{"compound": "substitutional fluorine impurity (F_O) in amorphous InGaZnO4 prepared by melt quenching at 270 K/ps", "system": "O site with d(O–Ga) = 1.82 Å and d(O–In) = 2.13, 2.18 Å in the defect-free cell, εF at CBM, μ = ½E(F2) and ½E(O2)", "method": "r2SCAN", "remark": "a learned potential made the glass; not checked against measurements; one site in one model; in a larger cell the conduction band may take its electrons", "energy of formation for charge state -1 [eV]": 0.09}
{"compound": "CH3C(CH)OH adsorbed on Ru(10-15)", "method": "rev-vdW-DF2", "remark": "this method missed its lab check", "formation energy relative to CH4(g), H2O(g) and H2(g) [eV]": 1.87}